Calculated properties

At the harmonic transition-state theory on rev-vdW-DF2 level, the surface reaction cyclo[C(CH(CH₂)(CH₃))CHCC(CH₃)(O)CHCH](a) → cyclo[C(CH(CH₂)₂)CHCC(CH₃)(O)CHCH](a) + H(a) on the Ru(101̄5) facet (remark: this method missed its lab check on barriers) shows a 200 °C forward rate constant, log10(k/s⁻¹) of 5.6, a 300 °C forward rate constant, log10(k/s⁻¹) of 6.8, a 400 °C forward rate constant, log10(k/s⁻¹) of 7.7 and a log10 of the site-normalized backward rate constant in s⁻¹ at unit coverages, 300 °C of 6.4. At the harmonic transition-state theory on r2SCAN+rVV10//rev-vdW-DF2 level, the adsorbate reaction SiF* + H* ⟶ HF* + Si* on the (211) surface of rhodium (remark: the same calculation in rev-vdW-DF2 missed its lab check on barriers; the slab's lower magnetic state isn't used) shows a log10 of the site-normalized forward rate constant in s⁻¹ at unit coverages, 200 °C of -9.6, a log10 of the site-normalized forward rate constant in s⁻¹ at unit coverages, 300 °C of -5.6, a log10 of the site-normalized forward rate constant in s⁻¹ at unit coverages, 400 °C of -2.8 and a log10 of the site-normalized backward rate constant in s⁻¹ at unit coverages, 300 °C of 9.8. According to harmonic transition-state theory on RPBE//rev-vdW-DF2, the reaction Ti(N(CH3)2)* → Ti(CH3NCH2)* + H* on Si/Ti-terminated C54-TiSi2(131) (axes a < b < c) (remark: the barrier may be too low, as DFT didn't follow the whole path) has a 200 °C forward rate constant, log10(k/s⁻¹) of 7.2, a 300 °C forward rate constant, log10(k/s⁻¹) of 8.1, a 400 °C forward rate constant, log10(k/s⁻¹) of 8.8 and a log10 of the site-normalized backward rate constant in s⁻¹ at unit coverages, 300 °C of 9.5. At the harmonic transition-state theory on rev-vdW-DF2 level, the elementary step Ni(CH₃NC(CH₃)NCH₂)* ⟶ Ni* + CH₃NC(CH₃)NCH₂* on Al/Ni-terminated NiAl(110) (remark: this method missed its lab check on barriers) shows a 200 °C forward rate constant, log10(k/s⁻¹) of 7.5, a 300 °C forward rate constant, log10(k/s⁻¹) of 8.5, a 400 °C forward rate constant, log10(k/s⁻¹) of 9.1 and a log10 of the site-normalized backward rate constant in s⁻¹ at unit coverages, 300 °C of 9.2. At the harmonic transition-state theory on r2SCAN+rVV10//rev-vdW-DF2 level, SiFCH₃* → SiCH₃* + F* on the Si-terminated NbSi₂(101̄2) surface (remark: the same calculation in rev-vdW-DF2 missed its lab check on barriers; the surface itself rearranges) shows a 200 °C forward rate constant, log10(k/s⁻¹) of 8.5, a 300 °C forward rate constant, log10(k/s⁻¹) of 9.2, a 400 °C forward rate constant, log10(k/s⁻¹) of 9.7 and a log10 of the site-normalized backward rate constant in s⁻¹ at unit coverages, 300 °C of 5.1. According to harmonic transition-state theory on optB88-vdW//rev-vdW-DF2, the transfer of one N(CH₃)₂ group from adsorbed Ta(N(CH₃)₂)3 to the Si-terminated TaSi₂(101̄2) surface to leave adsorbed Ta(N(CH₃)₂)2 (remark: the same calculation in rev-vdW-DF2 missed its lab check on barriers; the barrier may be too low, as DFT didn't follow the whole path) has a 200 °C forward rate constant, log10(k/s⁻¹) of 8.8, a 300 °C forward rate constant, log10(k/s⁻¹) of 9.6, a 400 °C forward rate constant, log10(k/s⁻¹) of 10.1 and a log10 of the site-normalized backward rate constant in s⁻¹ at unit coverages, 300 °C of 6.5. According to harmonic transition-state theory on r2SCAN+rVV10//rev-vdW-DF2, the reaction Ir(CH2CHCHCH2)(Cp)* + O* → Ir(Cp)* + CH2CHCH(CH2)O* on Ir(111) (remark: the same calculation in rev-vdW-DF2 missed its lab check on barriers; the path may rise further; only an estimate, as no saddle converged) has a log10 of the site-normalized forward rate constant in s⁻¹ at unit coverages, 200 °C of 3.6, a log10 of the site-normalized forward rate constant in s⁻¹ at unit coverages, 300 °C of 5.3, a log10 of the site-normalized forward rate constant in s⁻¹ at unit coverages, 400 °C of 6.5 and a log10 of the site-normalized backward rate constant in s⁻¹ at unit coverages, 300 °C of -19.8. According to harmonic transition-state theory on RPBE//rev-vdW-DF2, the surface reaction AlBrCl₂* → AlBrCl* + Cl* on the Al-terminated γ-TiAl(110) surface has a 200 °C forward rate constant, log10(k/s⁻¹) of 10.6, a 300 °C forward rate constant, log10(k/s⁻¹) of 11.0, a 400 °C forward rate constant, log10(k/s⁻¹) of 11.3, a log10 of the site-normalized backward rate constant in s⁻¹ at unit coverages, 300 °C of 11.3 and a reactive sticking coefficient at 300 °C (log10) of 0.0. At the harmonic transition-state theory on r2SCAN+rVV10//rev-vdW-DF2 level, the CH₃CH₂NHCH₃* → CH₃CHNHCH₃* + H* step on the Ni-terminated δ-Ni₂Si(100) slab (axes b < a < c) (remark: the same calculation in rev-vdW-DF2 missed its lab check on barriers) shows a 200 °C forward rate constant, log10(k/s⁻¹) of 2.5, a 300 °C forward rate constant, log10(k/s⁻¹) of 4.4, a 400 °C forward rate constant, log10(k/s⁻¹) of 5.7, a log10 of the site-normalized backward rate constant in s⁻¹ at unit coverages, 300 °C of 7.7 and a reactive sticking coefficient at 300 °C (log10) of 0.0. At the harmonic transition-state theory on optB88-vdW//rev-vdW-DF2 level, the reaction Mo(PhEt)2* + O* → Mo(PhEt)* + cyclo[C(CH2CH3)(O)CHCHCHCHCH]* on Mo(321) (PhEt: ethylbenzene) (remark: the same calculation in rev-vdW-DF2 missed its lab check on barriers; close to its periodic image, so may depend on the cell's size; the saddle is only one stage's, and another may be higher; DFT didn't follow the whole path) shows a log10 of the site-normalized forward rate constant in s⁻¹ at unit coverages, 200 °C of -11.4, a log10 of the site-normalized forward rate constant in s⁻¹ at unit coverages, 300 °C of -7.3, a log10 of the site-normalized forward rate constant in s⁻¹ at unit coverages, 400 °C of -4.4 and a log10 of the site-normalized backward rate constant in s⁻¹ at unit coverages, 300 °C of 3.7. At the harmonic transition-state theory on rev-vdW-DF2 level, MoOBr₄(ads) → MoOBr₃(ads) + Br(ads) on Si-terminated tetragonal MoSi₂(112) (remark: this method missed its lab check on barriers; the surface itself rearranges; further bonds break past the saddle) shows a 200 °C forward rate constant, log10(k/s⁻¹) of 11.6, a 300 °C forward rate constant, log10(k/s⁻¹) of 11.8 and a 400 °C forward rate constant, log10(k/s⁻¹) of 12.0. At the harmonic transition-state theory on rev-vdW-DF2 level, the surface reaction TiNCl₃(ads) → TiCl₃(ads) + N(ads) on TiN(100) with mixed N/Ti termination (remark: this method missed its lab check on barriers) shows a 200 °C forward rate constant, log10(k/s⁻¹) of -13.0, a 300 °C forward rate constant, log10(k/s⁻¹) of -8.4, a 400 °C forward rate constant, log10(k/s⁻¹) of -5.2 and a log10 of the site-normalized backward rate constant in s⁻¹ at unit coverages, 300 °C of 12.1.